compound, space group, system, functional, remark, result
a-InGaZnO (In:Ga:Zn = 1:3:2), -, "O atom (bonded to 1 In and 2 Zn; 3.91 Å from the defect) at an O vacancy with one H 3.6 Å away (charge -1; as H on metal; the missing O was bonded to 1 Ga and 3 Zn; the metals nearest to the vacant site are Zn at 1.2 Å, Ga at 1.6 Å, Zn at 2.4 Å, Ga at 3.0 Å and Ga at 3.5 Å)", LAK on r²SCAN geometries, "such values missed their lab check; a learned potential made the glass; metals trap two of the electrons, and in HSE06 such forms are almost never as stable as charge +1", ¹⁷O NMR quadrupolar coupling parameter C_Q 4.77 MHz
the gas-phase dissociation ScCp2(SiH3) → ScCp(SiH3) + Cp, -, -, PBE0-D3(BJ)//ωB97X-D3(BJ), not checked against measurements, BDE(0 K) 4.38 eV
a-InGaZnO (In:Ga:Zn = 4:1:1), -, "O atom (bonded to 4 In; 2.90 Å from the defect) at an O vacancy holding one H (charge +1; as H on metal; the missing O was bonded to 3 In and 1 Zn; nearest metals In at 2.2 Å, In at 2.3 Å, Zn at 2.5 Å, In at 2.6 Å and Ga at 3.3 Å)", r2SCAN, "not checked against measurements; a learned potential made the glass; without the cell's charged background, about 0.2 eV higher per unit of positive charge; with the core hole its sign may differ", O 1s BE shift (initial state only) vs. mean O BE of the defect-free film 0.01 eV; initial-state oxygen 1s core-electron binding energy minus that of the same atom without the defect 0.02 eV
am-HfO2 with a surface F concentration of 6.7 at./nm², -, "F atom (bonded to C; one of 6 alike) of intact adsorbed hexafluoroacetylacetone (enol), adsorbed at a surface density of 0.84 × 10¹⁴ per cm²", HSE06 ΔSCF on r²SCAN+rVV10 geometries, "not checked against measurements; one small patch, and a learned potential made the glass; the surface is metastable, as it has a lower form; a bond of the surface opens", "ΔE_B(F 1s) vs. F bonded to C in gas-phase Hhfac, mean of 6 alike atoms -0.93 eV"
unfunctionalized TiC(100), -, "ordered monolayer of the carboxylic acid C7H6O2 (R-COOH → RCOO* + ½ H2, R = phenyl), 4.29 molecules/nm², 2 per cell", rev-vdW-DF2, this kind of calculation missed its lab check, "monolayer thickness (top atom of the uncoated surface to top atom of the molecules, excluding H) 6.9 Å"
reaction Ru(Cp)* + H* → Ru* + CpH* on Ru(10-15), -, -, harmonic transition-state theory on r²SCAN+rVV10//rev-vdW-DF2, "the same calculation in rev-vdW-DF2 missed its lab check on barriers; an adsorbate's ring lies on the surface, and has nearly left its metal; the saddle is only one stage's, and another may be higher; the barrier may be far too high, as the path may not begin at the reactant's lowest pose; DFT didn't follow the whole path", "log10 of the forward rate constant in s⁻¹ at 200 °C, per site at unit coverages -5.2; log10 of the forward rate constant in s⁻¹ at 300 °C, per site at unit coverages -2.0; log10 of the forward rate constant in s⁻¹ at 400 °C, per site at unit coverages 0.2"
vanadium nitride, No. 187, "vacancy-assisted Au migration, replacing vanadium, with a vanadium-site vacancy as its partner", RPBE on r²SCAN geometries, not checked against measurements; a structure wasn't relaxed in its final electronic state, binding energy of the solute–vacancy pair (positive values mean binding) 0.79 eV
amorphous In-Ga-Zn oxide (In:Ga:Zn = 1:3:6), -, "O atom (bonded to 1 In and 3 Zn; 3.93 Å from the defect) at an O vacancy holding two H (charge 0; as two H on metals; the missing O was bonded to 2 Ga and 1 Zn; nearest metals Ga at 1.8 Å, Ga at 1.9 Å, Zn at 2.5 Å, Ga at 2.6 Å and Zn at 3.2 Å)", LAK on r²SCAN geometries, such values missed their lab check; a learned potential made the glass, ¹⁷O NMR quadrupolar coupling parameter C_Q -2.36 MHz
"rutile TiO2, clean (110) surface", -, "ordered monolayer of the thiol C6H5F9S (R-SH → RS* + H*, R = 1H,1H,2H,2H-perfluorohexyl, H* on a surface anion), 3.49 molecules/nm², 2 per cell", optB88-vdW on rev-vdW-DF2 geometries, "this kind of calculation missed its lab check; sensitive to the slab's thickness; such changes were mostly too negative; protons moved, so the layer isn't quite the equation's product", Φ_coated − Φ_uncoated (step in E_vac at zero band bending) 0.14 eV
the product complex of the gas-phase protolysis InHF2 + H2 → InH2F + HF, -, singlet, ωB97X-D3(BJ), -, entropy relative to the separated reactants at 298 K and 1 bar -109.1 J/(mol K); fluorine–hydrogen interatomic distance for the additional bond joining the reactants 1.37 Å; Mayer bond order of the additional F–H bond between the two reactants 0.26; Hirshfeld group charge Q of the atoms originating from the first reactant -0.04 e
aluminum nitride, -, "N_i, μ_tot(q = 0) = 1 μB, μ_tot(q = -1) = 0 μB", HISS, such values missed their lab check, emission linewidth at 0 K for hole capture by the -1 charge state 0.55 eV
"Si(100)-(2×1) with every dimer capped by one OH and one H, the OH groups aligned on one side of the row", -, "N atom (in a molecule with no bond to the surface; bonded to H, N and C) of intact adsorbed benzotriazole, adsorbed at a surface density of 0.85 × 10¹⁴ per cm²", r²SCAN ΔSCF on r²SCAN+rVV10 geometries, "not checked against measurements; the surface is metastable, as it has a lower form; less sure, as electrons probably drifted into a level that the hole pulls down", "core-level N 1s binding-energy shift (relative to N bonded to H, C and N in gaseous benzotriazole) -0.51 eV; final-state (screening) part of the N 1s shift (relative to N bonded to H, C and N in gaseous benzotriazole) -1.34 eV"
the aqueous cleavage of the Si-O bond of Si(C6H5)(OH)2-OSiH3 (a cluster model of a low-k film or a silane's monolayer) by HF2⁻, -, "3 further explicit waters, etchant at 1 mol/L, associative path", PBE0-D3(BJ)/SMD//B3LYP-D4, "this method missed its lab check; in ωB97M-V/SMD it lies below a neighboring minimum, so is no barrier from that side", "TS2 free energy referenced to the free reactants (H-transfer step, T = 25 °C) 39.9 kJ mol⁻¹"
monoclinic zirconia, -, "N_i, μ_tot(q = +3) = 0 μB, μ_tot(q = +2) = 1 μB", r²SCAN + one-dimensional multiphonon theory with HSE06 coupling, "from an extrapolated curve; other routes probably dominate; such values missed their lab check badly, and real capture can be far faster", "direct multiphonon electron capture cross-section at 300 K, charge state +3 3.9e-24 cm²"
Ta-decorated Σ9 (114)[1-10] symmetric tilt grain boundary in fcc Ir, -, "solute in place of Ir, solute density per area 0.8 nm⁻²", LAK + Landauer transport, the same calculation in r2SCAN missed its lab check on pure metals' clean boundaries; a lower structure may exist; may not be converged, solute contribution to the specific grain boundary resistance 0.038 fΩ m²; AR 0.608 fΩ m²; electron reflection coefficient R (mean) 55.0 %; Landauer conductance per unit area 0.9052 ×10¹⁵ S/m²
*CH2C(OH)CHCO → *CH2C(O)CHCO + *H over Rh(100), -, -, rev-vdW-DF2, -, transition-state O–H bond length for the bond being broken 1.43 Å; magnitude of the TS imaginary frequency with the slab atoms held fixed 791 cm^-1; transition-state net Bader charge of the adsorbate -0.73 e; ΔZPE‡ (forward) -0.17 eV
HZO, No. 7, "Ta_Hf-H_i pair, polar orthorhombic phase, Hf and Zr in alternate (001) planes, charge -1, spin 1/2, about C1 symmetry, nucleus: O with 1 Hf at 2.09 Å, 1 H at 2.10 Å, 2 Zr at 2.10 to 2.43 Å and 1 Ta at 2.20 Å, 2.2 Å from the atom with the most spin", PBEsol on HSE06 geometries, -, a_iso(¹⁷O) 0.33 MHz; anisotropic ¹⁷O hyperfine coupling constant b (A∥ = a + 2b) -3.83 MHz; ¹⁷O NQCC -1.58 MHz; site spin magnetisation (Voronoi-cell integration) 0.042 electrons
the reactant complex of the gas-phase ligand exchange RuF5 + TiCl4 → RuClF4 + TiCl3F, -, quartet, ωB97X-D3(BJ), -, interatomic distance R(Ru-F) for the bond cleaved during the reaction 1.83 Å; Mayer bond index of the Ru-F bond that the reaction cleaves 0.84; interatomic distance R(Ti-Cl) for the bond cleaved during the reaction 2.16 Å; Mayer bond index of the Ti-Cl bond that the reaction cleaves 1.17; r_Ru–Cl (bond formed during the reaction) 3.98 Å; Mayer bond order (MBO) of the Ru–Cl bond created during the reaction 0.00
α-cristobalite SiO2(101) with 4.9 single silanols per nm², -, "Cl atom (bonded to Mo; accepting an H bond from O; one of 4 alike) of intact adsorbed MoCl5, coverage 0.61 per nm²", HSE06 ΔSCF on r²SCAN+rVV10 geometries, "its lab check passed, but had no case like this", binding energy E_b of the chlorine 2p3/2 level with respect to the vacuum level of the surface without adsorbates (calibrated to one measured line) 204.55 eV
Si-N bond-breaking reaction in wet etching of silicon nitride (modeled as a SiH(OH)2-NHSiH3 cluster) by aqueous OH⁻ with N(CH3)4⁺, -, "associative mechanism, 3 additional explicit waters, preformed etchant complex at 1 mol/L", r²SCAN-D4/SMD//B3LYP-D4, this method missed its lab check; ωB97M-V's Si-N barriers are far below those from measured etch rates, "free energy of activation ΔG_act (25 °C, max. rise from reactants or any prior minimum) 54.6 kJ mol⁻¹; log10 of the pseudo-first-order Eyring rate constant per bond in s⁻¹ at 25 °C and 1 mol/L preassociated etchant 3.2"
"tetragonal SrTiO3(001) (TiO2 termination), clean at the outset, after O→Br exchange of 0.8 O per nm² with 2 Br per O removed", -, surface area of 1.21 nm² per cell, r²SCAN+rVV10, -, "avg. Bader partial charge, added Br on 1 Ti -0.58 e; mean Br-Ti bond length for added bromine bonded to 1 Ti 2.412 Å"
Mo, Im-3m, "Cu-Cu pair (Cu on Mo's site), 108-site supercell", PBEsol on rescaled r²SCAN geometries, the same calculation in r2SCAN missed its lab check on indium's pairs in Cu and Ag, "binding energy (most stable structure identified, positive for attraction and negative for repulsion) 0.213 eV"
vanadium disilicide, No. 180, "S trapped at a vacancy of V, S coordination: 6 Si + 1 V", RPBE on rescaled r²SCAN geometries, not checked against measurements, "vacancy trapping energy of interstitial sulfur neglecting zero-point energy (positive when trapping is favorable) 3.63 eV; energy released when the vacancy captures an interstitial S atom (positive if exothermic, with r²SCAN zero-point correction) 3.64 eV"
CH3CH2CH2C* → CH3CH2CHC* + H* on Co/Si-terminated CoSi2(110), -, -, RPBE//rev-vdW-DF2, -, barrier height from the adsorbed reactant to the transition state 1.02 eV